{"formula": "Nb4 Zn3", "sg": "P6/mmm, No. 191", "xc": "PBEsol", "elastic tensor component C44 [GPa]": 83.52, "VRH Poisson's ratio": 0.261, "longitudinal wave velocity of the polycrystalline aggregate [km s⁻¹]": 5.941, "transverse elastic wave velocity in the polycrystal [km s⁻¹]": 3.381, "Debye temperature ΘD from the average sound velocity [K]": 446.8}
{"formula": "Al1 C2 Mo2 Ti1", "sg": "P6₃/mmc, No. 194", "xc": "MACE-MPA-0 (machine-learned potential)", "elastic tensor component C44 [GPa]": 126.6, "VRH Poisson's ratio": 0.260, "longitudinal wave velocity of the polycrystalline aggregate [km s⁻¹]": 7.671, "transverse elastic wave velocity in the polycrystal [km s⁻¹]": 4.367, "Debye temperature ΘD from the average sound velocity [K]": 628.9}
{"formula": "Ca1 Co1 Ge2 Ru1", "sg": "I4̄m2, No. 119", "xc": "MACE-MPA-0 (machine-learned potential)", "elastic tensor component C44 [GPa]": 48.09, "VRH Poisson's ratio": 0.283, "longitudinal wave velocity of the polycrystalline aggregate [km s⁻¹]": 4.904, "transverse elastic wave velocity in the polycrystal [km s⁻¹]": 2.699, "Debye temperature ΘD from the average sound velocity [K]": 344.3}
{"formula": "Co4 Cu3", "sg": "I4/mmm, No. 139", "xc": "MACE-MPA-0 (machine-learned potential)", "elastic tensor component C44 [GPa]": 105.0, "VRH Poisson's ratio": 0.293, "longitudinal wave velocity of the polycrystalline aggregate [km s⁻¹]": 5.291, "transverse elastic wave velocity in the polycrystal [km s⁻¹]": 2.861, "Debye temperature ΘD from the average sound velocity [K]": 422.6}
{"formula": "Sb4 Se3", "sg": "R3̄m, No. 166", "xc": "PET-OMAD-S (machine-learned potential)", "elastic tensor component C44 [GPa]": 27.06, "VRH Poisson's ratio": 0.309, "longitudinal wave velocity of the polycrystalline aggregate [km s⁻¹]": 3.126, "transverse elastic wave velocity in the polycrystal [km s⁻¹]": 1.643, "Debye temperature ΘD from the average sound velocity [K]": 181.7}
{"formula": "Bi1 In2 P1", "sg": "P4̄m2, No. 115", "xc": "r2SCAN", "elastic tensor component C44 [GPa]": 25.87, "VRH Poisson's ratio": 0.305, "longitudinal wave velocity of the polycrystalline aggregate [km s⁻¹]": 3.543, "transverse elastic wave velocity in the polycrystal [km s⁻¹]": 1.876, "Debye temperature ΘD from the average sound velocity [K]": 197.4}
{"formula": "Bi10 La6 Nb1 Zr1", "sg": "P3̄1m, No. 162", "xc": "PET-OMAD-S (machine-learned potential)", "elastic tensor component C44 [GPa]": 22.44, "VRH Poisson's ratio": 0.315, "longitudinal wave velocity of the polycrystalline aggregate [km s⁻¹]": 2.942, "transverse elastic wave velocity in the polycrystal [km s⁻¹]": 1.530, "Debye temperature ΘD from the average sound velocity [K]": 165.6}
{"formula": "Al1 Ga1 Sc6", "sg": "P6̄m2, No. 187", "xc": "MACE-MPA-0 (machine-learned potential)", "elastic tensor component C44 [GPa]": 52.00, "VRH Poisson's ratio": 0.193, "longitudinal wave velocity of the polycrystalline aggregate [km s⁻¹]": 5.791, "transverse elastic wave velocity in the polycrystal [km s⁻¹]": 3.573, "Debye temperature ΘD from the average sound velocity [K]": 422.9}
{"formula": "Ir3 Ni2 Pd2", "sg": "R3m, No. 160", "xc": "SevenNet-0 (machine-learned potential)", "elastic tensor component C44 [GPa]": 48.91, "VRH Poisson's ratio": 0.381, "longitudinal wave velocity of the polycrystalline aggregate [km s⁻¹]": 4.590, "transverse elastic wave velocity in the polycrystal [km s⁻¹]": 2.010, "Debye temperature ΘD from the average sound velocity [K]": 281.9}
{"formula": "Ga1 Pt1 Zn2", "sg": "P6₃/mmc, No. 194", "xc": "PET-OMat-S (machine-learned potential)", "elastic tensor component C44 [GPa]": 28.40, "VRH Poisson's ratio": 0.349, "longitudinal wave velocity of the polycrystalline aggregate [km s⁻¹]": 4.018, "transverse elastic wave velocity in the polycrystal [km s⁻¹]": 1.933, "Debye temperature ΘD from the average sound velocity [K]": 255.6}
{"formula": "Co2 Pd3 Ru1", "sg": "P3m1, No. 156", "xc": "PET-OMat-S (machine-learned potential)", "elastic tensor component C44 [GPa]": 58.60, "VRH Poisson's ratio": 0.327, "longitudinal wave velocity of the polycrystalline aggregate [km s⁻¹]": 5.170, "transverse elastic wave velocity in the polycrystal [km s⁻¹]": 2.622, "Debye temperature ΘD from the average sound velocity [K]": 365.7}
{"formula": "Pt4 Ru1 Zn1", "sg": "P4/mmm, No. 123", "xc": "PET-OMat-S (machine-learned potential)", "elastic tensor component C44 [GPa]": 93.32, "VRH Poisson's ratio": 0.327, "longitudinal wave velocity of the polycrystalline aggregate [km s⁻¹]": 4.411, "transverse elastic wave velocity in the polycrystal [km s⁻¹]": 2.237, "Debye temperature ΘD from the average sound velocity [K]": 303.2}
{"formula": "Cu1 Mn1 O3 Se1 Sr2", "sg": "P4/nmm, No. 129", "xc": "MACE-MPA-0 (machine-learned potential)", "elastic tensor component C44 [GPa]": 12.81, "VRH Poisson's ratio": 0.320, "longitudinal wave velocity of the polycrystalline aggregate [km s⁻¹]": 4.273, "transverse elastic wave velocity in the polycrystal [km s⁻¹]": 2.200, "Debye temperature ΘD from the average sound velocity [K]": 290.0}
{"formula": "Co3 Ga1 Mn5 Nb3", "sg": "P3m1, No. 156", "xc": "PET-OMat-S (machine-learned potential)", "elastic tensor component C44 [GPa]": 65.46, "VRH Poisson's ratio": 0.319, "longitudinal wave velocity of the polycrystalline aggregate [km s⁻¹]": 5.801, "transverse elastic wave velocity in the polycrystal [km s⁻¹]": 2.994, "Debye temperature ΘD from the average sound velocity [K]": 426.7}
{"formula": "Ag8In", "sg": "I4/mmm", "xc": "PET-MAD-S 1.6 (machine-learned potential)", "elastic tensor component C44 [GPa]": 39.90, "VRH Poisson's ratio": 0.354, "longitudinal wave velocity of the polycrystalline aggregate [km s⁻¹]": 3.429, "transverse elastic wave velocity in the polycrystal [km s⁻¹]": 1.629, "Debye temperature ΘD from the average sound velocity [K]": 208.8}
{"formula": "Co2 Fe2 Ga1", "sg": "R3̄m, No. 166", "xc": "PBEsol", "elastic tensor component C44 [GPa]": 77.26, "VRH Poisson's ratio": 0.309, "longitudinal wave velocity of the polycrystalline aggregate [km s⁻¹]": 6.039, "transverse elastic wave velocity in the polycrystal [km s⁻¹]": 3.175, "Debye temperature ΘD from the average sound velocity [K]": 472.6}
{"formula": "F6 Li1 Rb1 Si1", "sg": "P312, No. 149", "xc": "PET-MAD-S 1.6 (machine-learned potential)", "elastic tensor component C44 [GPa]": 17.66, "VRH Poisson's ratio": 0.288, "longitudinal wave velocity of the polycrystalline aggregate [km s⁻¹]": 4.340, "transverse elastic wave velocity in the polycrystal [km s⁻¹]": 2.369, "Debye temperature ΘD from the average sound velocity [K]": 322.4}
{"formula": "Cu3 Fe1 Zr4", "sg": "P4/mmm, No. 123", "xc": "EAM (force field)", "elastic tensor component C44 [GPa]": 73.63, "VRH Poisson's ratio": 0.333, "longitudinal wave velocity of the polycrystalline aggregate [km s⁻¹]": 4.734, "transverse elastic wave velocity in the polycrystal [km s⁻¹]": 2.368, "Debye temperature ΘD from the average sound velocity [K]": 313.4}
{"formula": "Cd3STe2", "sg": "P3m1", "xc": "Stillinger-Weber (force field)", "elastic tensor component C44 [GPa]": 22.43, "VRH Poisson's ratio": 0.283, "longitudinal wave velocity of the polycrystalline aggregate [km s⁻¹]": 3.765, "transverse elastic wave velocity in the polycrystal [km s⁻¹]": 2.071, "Debye temperature ΘD from the average sound velocity [K]": 219.5}
{"formula": "Ir1 Pb1 Rh1 Sc3", "sg": "I4/mmm, No. 139", "xc": "PET-MAD-S 1.6 (machine-learned potential)", "elastic tensor component C44 [GPa]": 29.27, "VRH Poisson's ratio": 0.312, "longitudinal wave velocity of the polycrystalline aggregate [km s⁻¹]": 3.907, "transverse elastic wave velocity in the polycrystal [km s⁻¹]": 2.041, "Debye temperature ΘD from the average sound velocity [K]": 253.2}
{"formula": "Ba1 Pd1 Sb1", "sg": "P6₃/mmc, No. 194", "xc": "PET-OMat-S (machine-learned potential)", "elastic tensor component C44 [GPa]": 18.43, "VRH Poisson's ratio": 0.342, "longitudinal wave velocity of the polycrystalline aggregate [km s⁻¹]": 3.331, "transverse elastic wave velocity in the polycrystal [km s⁻¹]": 1.632, "Debye temperature ΘD from the average sound velocity [K]": 174.3}
{"formula": "Ga3 Ge2 O14 Sr3 Ta1", "sg": "P321, No. 150", "xc": "MACE-MPA-0 (machine-learned potential)", "elastic tensor component C44 [GPa]": 44.51, "VRH Poisson's ratio": 0.296, "longitudinal wave velocity of the polycrystalline aggregate [km s⁻¹]": 5.168, "transverse elastic wave velocity in the polycrystal [km s⁻¹]": 2.780, "Debye temperature ΘD from the average sound velocity [K]": 382.1}
{"formula": "Hg4 Se2 Te5 Zn3", "sg": "R3m, No. 160", "xc": "Stillinger-Weber (force field)", "elastic tensor component C44 [GPa]": 16.71, "VRH Poisson's ratio": 0.340, "longitudinal wave velocity of the polycrystalline aggregate [km s⁻¹]": 3.179, "transverse elastic wave velocity in the polycrystal [km s⁻¹]": 1.564, "Debye temperature ΘD from the average sound velocity [K]": 169.1}
{"formula": "TiPt7", "sg": "I4/mmm", "xc": "EAM (force field)", "elastic tensor component C44 [GPa]": 69.56, "VRH Poisson's ratio": 0.398, "longitudinal wave velocity of the polycrystalline aggregate [km s⁻¹]": 4.091, "transverse elastic wave velocity in the polycrystal [km s⁻¹]": 1.684, "Debye temperature ΘD from the average sound velocity [K]": 228.7}